Computed values

Formula & Space group & System & Theory & Remark & Result \\
\hline
TiN & Fm$\bar{3}$m & free-standing 1.8 nm thick (110) film, thickness of 12 atomic planes & r2SCAN & magnetic here, unlike the bulk, perhaps spuriously & separation of atomic planes 1 and 2 from the top after relaxation 1.333 Å; separation of atomic planes 2 and 3 from the top after relaxation 1.563 Å; separation of atomic planes 3 and 4 from the top after relaxation 1.512 Å \\
P_Se in free-standing monolayer GaSe & - & - & r2SCAN+rVV10 & a lower bound, as the guest's own compounds aren't counted; not checked against measurements & formation energy for q = 0, Ga-rich, with μ_P set by black P 0.50 eV; formation energy for q = 0, Se-rich, with μ_P set by black P 1.76 eV \\
zinc blende Ge$_{0.5}$Si$_{0.5}$ & - & $\mathrm{B_{Ge}}$ defect, ordered model, q = -1, n$_{def}$ = 1×10²⁰ cm⁻³, without phonon-carrier scattering & r2SCAN + T-matrix and Boltzmann transport & this method missed its lab check on dopants that give free carriers; the real, disordered material conducts heat much less well & average rate of phonon scattering by defects at 0.5 THz from bond-stiffness changes alone 0.0010 ns⁻¹; average rate of phonon scattering by defects at 1 THz from bond-stiffness changes alone 0.019 ns⁻¹; average rate of phonon scattering by defects at 1.5 THz from bond-stiffness changes alone 0.13 ns⁻¹; average rate of phonon scattering by defects at 2 THz from bond-stiffness changes alone 0.69 ns⁻¹; average rate of phonon scattering by defects at 3 THz from bond-stiffness changes alone 15 ns⁻¹; average rate of phonon scattering by defects at 4 THz from bond-stiffness changes alone 39 ns⁻¹ \\
gas-phase dissociative ionization e⁻ + InMe2(OSiH3) → InMe(OSiH3)⁺ + CH3 + 2 e⁻ & - & - & B2GP-PLYP-D3(BJ)//ωB97X-D3(BJ) & not checked against measurements & E$_{th}$ (thermochemical, 0 K) 9.27 eV \\
non-crystalline InGaZnO$_{4}$ & - & H atom (of a hydroxyl; nearest O at 0.992 and 1.68 Å; its O has Zn at 2.04 Å (which has 4 O), In at 2.10 Å (4 O)) at interstitial H (charge -1; as a hydroxyl; nearest metals Zn at 2.6 Å, Ga at 2.7 Å, In at 2.7 Å, Zn at 2.8 Å and Ga at 2.8 Å) & HSE06 on r2SCAN geometries & such values missed their lab check, which had only other elements; a learned potential made the glass; metals trap two of the electrons, and in HSE06 such forms are almost never as stable as charge +1 & ²H quadrupole coupling C_Q (eQV_zz/h) 0.210 MHz; asymmetry parameter of the nuclear quadrupole interaction 0.06 \\
Cl loss from SiCl$_{3}$OC(CH$_{3}$)(CHC(CH$_{3}$)(O))* to form SiCl$_{2}$OC(CH$_{3}$)(CHC(CH$_{3}$)(O))* + Cl* on IrSi(011) (Si-terminated, axis convention b < a < c) & - & - & RPBE//rev-vdW-DF2 & - & E$_{TS}$ relative to the gas-phase reactant 0.50 eV \\
F–Al pair (neutral atoms, isolated) & - & collision: head-on, energy: CM frame, electronic state: lowest found & scalar-relativistic Hartree-Fock & not checked against measurements & distance of closest approach r$_{0}$ at E = 1000 eV 0.3231 Å; distance of closest approach r$_{0}$ at E = 3000 eV 0.1919 Å \\
a 2-atom Pd cluster on W(110) & - & lowest flat-lying form & r2SCAN+rVV10 & - & minimum Pd–Pd distance within the cluster 2.87 Å; minimum distance to surface W atoms 2.55 Å; net atomic charge summed over the cluster, Bader method -1.03 e; Hirshfeld-partitioned net spin moment on the supported cluster 0.0 Bohr magnetons; metal–support adhesion energy of the whole cluster, with the free cluster held in its adsorbed shape (positive if bound) 9.07 eV \\
wurtzite AlN alloyed with Yb at 4.17% of the cation sites & - & zero pressure, one Al$_{46}$Yb$_{2}$N$_{48}$ SQS & LDA & the same calculation in r2SCAN+rVV10 missed its lab check & thickness-extensional coupling factor squared, k_t² 9.0 % \\
rearranged form of amorphous HfO2 with F, after replacing 0.8 O per nm² by 2 F each & - & removal of one surface atom as HfF4(g), 1.20 nm² cell & rev-vdW-DF2//r2SCAN+rVV10 & not checked against measurements; an upper bound; one patch of a glass that a learned potential made & energy required for removal at the least strongly held site found, any ligands being taken from the surface 3.74 eV \\
3C-SiC & F-43m & Nb on C's site, charge +3, Nb relaxed off the site, like an interstitial beside a vacancy, no free-carrier scattering, 1e20 defects/cm³, 300 K, relaxation-time approximation & PBEsol (partly with r2SCAN force constants) + T-matrix and Boltzmann transport & the same calculation in r2SCAN missed its lab check on dopants that give free carriers; the defect's scattering is probably a little low; may not be converged in the phonon mesh & frequency below which phonons carry 50% of the heat 1.8 THz; Λ$_{ph}$ at 50% cumulative κ$_{ph}$ 2800 nm \\
α-Al$_{2}$O$_{3}$ & - & $\mathrm{C_{Al}}$–$\mathrm{v_{O}}$, charge +3, atom: C with 3 O at 1.29 to 1.30 Å, part of the defect & PBEsol ΔSCF on r2SCAN geometries & such values missed their lab check; less sure, as charge may have moved towards the hole & C 1s BE shift referenced to the carbon-on-aluminum defect with charge +1 0.67 eV \\